DFT results

[HSE06 (partly with r²SCAN force constants) + T-matrix and Boltzmann transport] α-gallium(III) oxide [R-3c, rhombohedral], aluminum on the gallium site, neutral, averaged over directions (remark: the same calculation in r2SCAN missed its lab check): κ_ph (T = 300 K, n_def = 1 × 10¹⁷ cm⁻³) = 14.7 W/mK, κ_ph (T = 300 K, n_def = 1 × 10¹⁸ cm⁻³) = 14.7 W/mK, κ_L at 300 K with 1 × 10¹⁹ defects/cm³ = 14.7 W/mK, κ_L at 300 K with 1 × 10²⁰ defects/cm³ = 14.3 W/mK, lattice part of the thermal conductivity at 300 K with 1 × 10²¹ defects per cm³ = 12.3 W/mK
[HSE06 (partly with r²SCAN force constants) + T-matrix and Boltzmann transport] 3C-silicon carbide, tin on the carbon site, neutral, 1e20 defects/cm³ (remark: the same calculation in r2SCAN missed its lab check; may not be converged in the phonon mesh): 300 K lattice thermal conductivity with phonon MFPs boundary-limited to 20 nm = 28.8 W/mK, 300 K lattice thermal conductivity with phonon MFPs boundary-limited to 100 nm = 60.4 W/mK, 300 K lattice thermal conductivity with phonon MFPs boundary-limited to 1000 nm = 93.7 W/mK
[HSE06 (partly with r²SCAN force constants) + T-matrix and Boltzmann transport] hexagonal gallium nitride, molybdenum on the gallium site, charge +1, 2 unpaired electrons, no free-carrier scattering, 1e20 defects/cm³, averaged over directions (remark: the same calculation in r2SCAN missed its lab check on dopants that give free carriers; the defect's scattering is probably a little low; leaves out scattering by the defect's spin or reorientation; from a small supercell, whose images affect the defect strongly): 300 K lattice thermal conductivity with phonon MFPs boundary-limited to 20 nm = 17.7 W/mK, 300 K lattice thermal conductivity with phonon MFPs boundary-limited to 100 nm = 40.9 W/mK, 300 K lattice thermal conductivity with phonon MFPs boundary-limited to 1000 nm = 81.2 W/mK
[r²SCAN + T-matrix and Boltzmann transport] indium gallium zinc oxide [R3m, rhombohedral], hafnium on the gallium site, ordered model, charge +1, no free-carrier scattering, 1e20 defects/cm³ (remark: this method missed its lab check on dopants that give free carriers; the defect's scattering is probably a little low; the real, disordered material conducts heat much less well): phonon thermal conductivity normal to the c-axis at 300 K = 22.7 W/mK, c-axis lattice thermal conductivity κ_L at 300 K = 17.5 W/mK
[PBEsol (partly with r²SCAN force constants) + T-matrix and Boltzmann transport] zinc-blende indium phosphide [F-43m, cubic], tin on the indium site, charge +1, no free-carrier scattering, 1e20 defects/cm³ (remark: the same calculation in r2SCAN missed its lab check on dopants that give free carriers; the defect's scattering is probably a little low): 300 K lattice thermal conductivity with phonon MFPs boundary-limited to 20 nm = 4.28 W/mK, 300 K lattice thermal conductivity with phonon MFPs boundary-limited to 100 nm = 10.8 W/mK, 300 K lattice thermal conductivity with phonon MFPs boundary-limited to 1000 nm = 25.4 W/mK
[r²SCAN + T-matrix and Boltzmann transport] wurtzite aluminum nitride, interstitial boron atom, charge +3, no free-carrier scattering, averaged over directions (remark: this method missed its lab check on dopants that give free carriers; the defect's scattering is probably a little low): κ_ph (T = 300 K, n_def = 1 × 10¹⁷ cm⁻³) = 343 W/mK, κ_ph (T = 300 K, n_def = 1 × 10¹⁸ cm⁻³) = 334 W/mK, κ_L at 300 K with 1 × 10¹⁹ defects/cm³ = 271 W/mK, κ_L at 300 K with 1 × 10²⁰ defects/cm³ = 136 W/mK, lattice part of the thermal conductivity at 300 K with 1 × 10²¹ defects per cm³ = 50.0 W/mK
[PBEsol (partly with r²SCAN force constants) + T-matrix and Boltzmann transport] C [Fd-3m], In on C's site, charge -1, no free-carrier scattering (remark: the same calculation in r2SCAN missed its lab check on dopants that give free carriers; from a small supercell, whose images affect the defect strongly): κ_ph (T = 300 K, n_def = 1 × 10¹⁷ cm⁻³) = 2280 W/mK, κ_ph (T = 300 K, n_def = 1 × 10¹⁸ cm⁻³) = 2110 W/mK, κ_L at 300 K with 1 × 10¹⁹ defects/cm³ = 1440 W/mK, κ_L at 300 K with 1 × 10²⁰ defects/cm³ = 470 W/mK
[PBEsol (partly with r²SCAN force constants) + T-matrix and Boltzmann transport] α-Al2O3 [R-3c], Nb on Al's site, charge -1, 3 unpaired electrons, no free-carrier scattering, 1e20 defects/cm³, averaged over directions (remark: the same calculation in r2SCAN missed its lab check on dopants that give free carriers; leaves out scattering by the defect's spin or reorientation): κ_L (300 K, defect mass perturbation only) = 29.7 W/mK
[r²SCAN + Boltzmann transport (3- and 4-phonon and isotope scattering)] rutile SnO2 [P42/mnm], averaged over directions (remark: not checked against measurements): 300 K lattice thermal conductivity with phonon MFPs boundary-limited to 20 nm = 12.1 W/mK, 300 K lattice thermal conductivity with phonon MFPs boundary-limited to 100 nm = 23.8 W/mK, 300 K lattice thermal conductivity with phonon MFPs boundary-limited to 1000 nm = 38.0 W/mK
[r²SCAN + T-matrix and Boltzmann transport] zinc-blende gallium arsenide, antimony on the arsenic site, neutral (remark: this method missed its lab check): κ_ph (T = 300 K, n_def = 1 × 10¹⁷ cm⁻³) = 42.6 W/mK, κ_ph (T = 300 K, n_def = 1 × 10¹⁸ cm⁻³) = 42.5 W/mK, κ_L at 300 K with 1 × 10¹⁹ defects/cm³ = 41.4 W/mK, κ_L at 300 K with 1 × 10²⁰ defects/cm³ = 34.8 W/mK, lattice part of the thermal conductivity at 300 K with 1 × 10²¹ defects per cm³ = 19.7 W/mK
[PBEsol (partly with r²SCAN force constants) + T-matrix and Boltzmann transport] zinc-blende gallium phosphide [F-43m, cubic], tin on the gallium site, charge +1, no free-carrier scattering (remark: the same calculation in r2SCAN missed its lab check on dopants that give free carriers; the defect's scattering is probably a little low): κ_ph (T = 300 K, n_def = 1 × 10¹⁷ cm⁻³) = 96.8 W/mK, κ_ph (T = 300 K, n_def = 1 × 10¹⁸ cm⁻³) = 95.5 W/mK, κ_L at 300 K with 1 × 10¹⁹ defects/cm³ = 85.5 W/mK, κ_L at 300 K with 1 × 10²⁰ defects/cm³ = 54.4 W/mK, lattice part of the thermal conductivity at 300 K with 1 × 10²¹ defects per cm³ = 24.6 W/mK
[PBEsol (partly with r²SCAN force constants) + T-matrix and Boltzmann transport] bixbyite indium(III) oxide [Ia-3, cubic], potassium on the indium site, S6-symmetric In site, charge -2, no free-carrier scattering, 1e20 defects/cm³ (remark: the same calculation in r2SCAN missed its lab check on dopants that give free carriers; the defect's scattering is probably a little low; rough, as an atom is too loosely held to be harmonic): lattice thermal conductivity at 300 K with defect scattering from force-constant changes only = 10.5 W/mK
[PBEsol (partly with r²SCAN force constants) + T-matrix and Boltzmann transport] wurtzite zinc oxide [P6₃mc, hexagonal], scandium on the zinc site, charge +1, no free-carrier scattering, averaged over directions (remark: the same calculation in r2SCAN missed its lab check on dopants that give free carriers; the defect's scattering is probably a little low): κ_ph (T = 300 K, n_def = 1 × 10¹⁷ cm⁻³) = 46.4 W/mK, κ_ph (T = 300 K, n_def = 1 × 10¹⁸ cm⁻³) = 46.3 W/mK, κ_L at 300 K with 1 × 10¹⁹ defects/cm³ = 45.6 W/mK, κ_L at 300 K with 1 × 10²⁰ defects/cm³ = 40.6 W/mK, lattice part of the thermal conductivity at 300 K with 1 × 10²¹ defects per cm³ = 24.7 W/mK
[PBEsol (partly with r²SCAN force constants) + T-matrix and Boltzmann transport] beta-silicon nitride, carbon on the nitrogen site, 2c (on the threefold axis) N site, charge -1, no free-carrier scattering, 1e20 defects/cm³, averaged over directions (remark: the same calculation in r2SCAN missed its lab check on dopants that give free carriers; the defect's scattering is probably a little low; the change in the bonds probably reaches beyond the atoms calculated; this method makes the pure crystal's conductivity far too high): 300 K lattice thermal conductivity with phonon MFPs boundary-limited to 20 nm = 21.9 W/mK, 300 K lattice thermal conductivity with phonon MFPs boundary-limited to 100 nm = 52.3 W/mK, 300 K lattice thermal conductivity with phonon MFPs boundary-limited to 1000 nm = 103 W/mK
[HSE06 (partly with r²SCAN force constants) + T-matrix and Boltzmann transport] zinc-blende boron phosphide [F-43m, cubic], boron monovacancy (V_B), charge -3, no free-carrier scattering (remark: the same calculation in r2SCAN missed its lab check on dopants that give free carriers; from a small supercell, whose images affect the defect strongly; a lower structure may have been missed; this charge state may not be the stable one): κ_ph (T = 300 K, n_def = 1 × 10¹⁷ cm⁻³) = 533 W/mK, κ_ph (T = 300 K, n_def = 1 × 10¹⁸ cm⁻³) = 508 W/mK, κ_L at 300 K with 1 × 10¹⁹ defects/cm³ = 385 W/mK, κ_L at 300 K with 1 × 10²⁰ defects/cm³ = 183 W/mK, lattice part of the thermal conductivity at 300 K with 1 × 10²¹ defects per cm³ = 63.7 W/mK